Computed values

Crystal	Space group	Functional	Theoretical band gap [eV]
C12H12CuN10O2	P21/c	r2SCAN+rVV10	1.66